Calculated properties

According to PET-OMat-S (machine-learned potential), a neutral S vacancy in Mo2SSe3 [Pmm2] (48-atom cell, from the pure elements) (remark: doubtful: it includes the strain energy of another functional's geometry) has a formation energy of 2.96 eV.

At the PBEsol level, a neutral missing Ga atom (v$_{Ga}$) (site 2 of 2) in ordered InGaS$_{0.5}$Te$_{2.5}$ [Cm] (relative to the pure elements, supercell of 30 atoms) shows a formation energy of 1.44 eV.

According to PBEsol+D3(BJ), a neutral missing Na atom (v$_{Na}$) (11-fold site) in CsNa$_2$Bi [P$\bar{3}$m1] (relative to the pure elements, supercell of 32 atoms) (remark: doubtful: it includes the strain energy of another functional's geometry) has a formation energy of 1.71 eV.

At the SCAN level, a neutral Al antisite on the As site (Al$_{As}$) in ordered In$_{0.5}$Al$_{0.5}$As$_{0.25}$Sb$_{0.75}$ [P1] (relative to the pure elements, supercell of 32 atoms) (remark: doubtful: it includes the strain energy of another functional's geometry) shows a formation energy of 2.40 eV.

At the MACE-MPA-0 (machine-learned potential) level, a neutral Sr antisite on the Ba site (Sr$_{Ba}$) in ordered Ba$_{0.5}$Sr$_{0.5}$Au$_2$ [P6/mmm] (relative to the pure elements, supercell of 24 atoms) shows a formation energy of 0.09 eV.

According to r2SCAN, a neutral Mn-on-W antisite in WMnFeAl [F-43m] (32-atom cell, from the pure elements) (remark: doubtful: the run may have ended in a false, metastable or unconverged electronic or spin state) has a formation energy of 2.86 eV.

At the PET-OMat-S (machine-learned potential) level, a neutral Ga vacancy (site 2 of 2) in Mg5ZnGa4 [P4/mmm] (40-atom cell, from the pure elements) (remark: doubtful: it relaxed to a cell whose proportions differ from the given one's by over 8%) shows a formation energy of 0.41 eV.

According to optPBE-vdW, a neutral As self-interstitial (As$_{i}$) in La$_2$Ir$_4$InAs$_3$ [P$\bar{4}$m2] (relative to the pure elements, supercell of 30 atoms) (remark: doubtful: it includes the strain energy of another functional's geometry) has a formation energy of 1.98 eV.

At the PET-OMat-S (machine-learned potential) level, a neutral missing Sc atom (v$_{Sc}$) in ScNi$_4$Au [F$\bar{4}$3m] (relative to the pure elements, supercell of 24 atoms) shows a formation energy of 4.75 eV.

According to BLYP, a neutral K antisite on the Pb site (K$_{Pb}$) in KPbP [P6$_3$mc] (relative to the pure elements, supercell of 24 atoms) (remark: doubtful: it includes the strain energy of another functional's geometry) has a formation energy of 1.32 eV.

According to MACE-MPA-0 (machine-learned potential), a neutral missing S atom (v$_{S}$) (site 4 of 6) in TaW$_2$S$_6$ [Cm] (relative to the pure elements, supercell of 27 atoms) (remark: doubtful: it includes the strain energy of another functional's geometry) has a formation energy of 2.68 eV.

At the SevenNet-l3i5 (machine-learned potential) level, a neutral missing As atom (v$_{As}$) (site 4 of 6) in Al$_7$PAs$_6$ [R3m] (relative to the pure elements, supercell of 42 atoms) shows a formation energy of 3.62 eV.

At the LAK level, a neutral Ge vacancy (site 2 of 2) in SnGe2Si5 [Pmm2] (32-atom cell, from the pure elements) (remark: doubtful: it includes the strain energy of another functional's geometry) shows a formation energy of 3.09 eV.

According to PBEsol, a neutral missing Ba atom (v$_{Ba}$) (12-fold site) in Ba$_3$Sc$_2$O$_7$ [I4/mmm] (relative to the pure elements, supercell of 24 atoms) has a formation energy of 9.58 eV.

According to r2SCAN, a neutral Zr antisite on the Ga site (Zr$_{Ga}$) in ZrRuCoGa [F$\bar{4}$3m] (relative to the pure elements, supercell of 32 atoms) has a formation energy of 0.87 eV.

At the r2SCAN+SOC level, a neutral missing W atom (v$_{W}$) (site 1 of 3) in ordered Ta$_{0.5}$Nb$_{0.5}$W$_3$ [P4/mmm] (relative to the pure elements, supercell of 32 atoms) shows a formation energy of 5.55 eV.

At the PET-OMat-S (machine-learned potential) level, a neutral Cu vacancy (site 3 of 4) in RhPd2Cu9 [P4/mmm] (48-atom cell, from the pure elements) shows a formation energy of 1.19 eV.

At the PBEsol level, a neutral missing La atom (v$_{La}$) in LaScO$_3$ (lanthanum scandium oxide) [P2$_1$/m] (relative to the pure elements, supercell of 30 atoms) shows a formation energy of 13.79 eV.

According to LDA, a neutral Zn self-interstitial (Zn$_{i}$) in HgZn$_5$Se$_6$ [R3] (relative to the pure elements, supercell of 24 atoms) (remark: doubtful: it includes the strain energy of another functional's geometry) has a formation energy of 2.27 eV.

According to PBEsol, a neutral Se antisite on the Mn site (Se$_{Mn}$) (7-fold site) in MnSe (manganese(II) selenide) [R$\bar{3}$m] (24-site supercell, μ_Se at the Se-rich limit) (remark: not the ground state) has a formation energy of 0.75 eV.

At the PBEsol level, a neutral In-on-Mn antisite (site 1 of 2) in InMn2GaO6 [R3] (40-atom cell, from the pure elements) shows a formation energy of 0.75 eV.

At the r2SCAN level, a neutral missing O atom (v$_{O}$) (next to 2 Mg, 1 Sn and 1 Zn) in ordered Mg$_{1.5}$Zn$_{0.5}$SnO$_4$ [Imm2] (relative to the pure elements, supercell of 28 atoms) shows a formation energy of 4.86 eV.

At the SevenNet-l3i5 (machine-learned potential) level, a neutral Ge vacancy in TiVGe [I4/mmm] (30-atom cell, from the pure elements) shows a formation energy of 3.24 eV.

According to PBEsol, a neutral Os antisite on the Ge site (Os$_{Ge}$) (next to 6 Os and 3 Sc) in ScOsGe [P$\bar{6}$2m] (relative to the pure elements, supercell of 27 atoms) has a formation energy of 2.64 eV.

At the r2SCAN level, a neutral Se self-interstitial (Se$_{i}$) in ordered CdS$_{0.2}$Se$_{0.8}$ [I$\bar{4}$] (relative to the pure elements, supercell of 30 atoms) shows a formation energy of 1.60 eV.

According to BLYP, a neutral Sr-on-Cs antisite in CsSrF3 [P4/mbm] (40-atom cell, from the pure elements) (remark: doubtful: it includes the strain energy of another functional's geometry) has a formation energy of 0.61 eV.

According to MS1, a neutral missing As atom (v$_{As}$) (site 3 of 3) in ordered In$_{0.8}$Ga$_{0.2}$P$_{0.4}$As$_{0.6}$ [P1] (relative to the pure elements, supercell of 30 atoms) (remark: doubtful: it includes the strain energy of another functional's geometry) has a formation energy of 2.64 eV.

According to r2SCAN+D3(BJ), a neutral P self-interstitial (P$_{i}$) in Ga$_6$P$_2$As$_3$Sb [Pmm2] (relative to the pure elements, supercell of 24 atoms) has a formation energy of 3.17 eV.

At the PBEsol level, a neutral missing Rh atom (v$_{Rh}$) in Ru$_2$RhAl$_3$ [P$\bar{3}$m1] (relative to the pure elements, supercell of 36 atoms) shows a formation energy of 2.74 eV.

According to r2SCAN+rVV10, a neutral Sb self-interstitial (Sb$_{i}$) in ordered Hf$_{0.25}$Zr$_{0.75}$Sb$_{0.5}$As$_{0.5}$ [P3m1] (relative to the pure elements, supercell of 32 atoms) has a formation energy of 4.48 eV.

According to PET-OMat-S (machine-learned potential), a neutral missing Se atom (v$_{Se}$) (site 2 of 2) in ordered CdSe$_{0.75}$Te$_{0.25}$ [Amm2] (relative to the pure elements, supercell of 32 atoms) has a formation energy of 2.48 eV.

According to HSE06, a neutral Cu-on-Zr antisite in ZrCu4Zn [F-43m] (24-atom cell, from the pure elements) (remark: doubtful: it includes the strain energy of another functional's geometry) has a formation energy of 1.46 eV.